DFT results

The point defect H_i in Al2CoCu (P4/mmm, No. 123) was studied in r²SCAN (remark: in a cell of 32 atoms), where its Eb of one added H atom equals -0.76 eV and its relaxation volume of one H interstitial equals 2.5 Å3. Within PBE0, BaN2O3SiY2 (Fmmm, No. 69) is found to have a theoretical minimum vertical gap between the valence and conduction bands of 3.81 eV, a bandgap calculated with spin–orbit coupling (SOC) of 3.76 eV, a ρ_calc of 5.85 g/cm³ and a formation energy with respect to competing phases of 130 meV per atom. Within r2SCAN+rVV10, Bi3LaS6 (P21/m, No. 11) is found to have a B0 of 47 GPa. B2FeW (Pmc21, No. 26) was studied in r²SCAN (remark: the magnetic order is undecided), where its largest atomic magnetic moment equals 2.02 μ_B, its volume magnetization μ0M equals 0.63 T, its spin polarization ratio at the Fermi energy (absolute value) equals 30 % and its energy gain of the FM state over the most stable alternative spin configuration equals 2 meV per magnetic atom. Experiment gives Nb (bcc, Im-3m) a density of 8.58 g/cm³ and a cohesive energy of 721.3 kJ/mol, or 7.476 eV per atom (heat of sublimation). niobium metal (P6/mmm, No. 191) was studied in r²SCAN, where its ρ_calc equals 8.29 g/cm³, its formation energy with respect to competing phases equals 169 meV per atom, its cohesive energy of the solid equals 6.26 eV per atom and its density of states at the Fermi energy equals 1.08 per eV per atom. Within RPBE, the (11-20) CoFe2 surface (P-3m1, No. 164) is found to have an E_ads(H) from RPBE of -0.47 eV, an E_ads(N) from RPBE of -0.63 eV and a DFT-RPBE ΔΔE_ads(H − N) of 0.16 eV. IrK4O5 (I4, No. 79) was studied in r²SCAN (remark: the crystal is unstable), where its O2 release energy equals 1.77 eV per molecule. Within r²SCAN, BaIn4O7 (Cmcm, No. 63) is found to have a B0 of 135 GPa.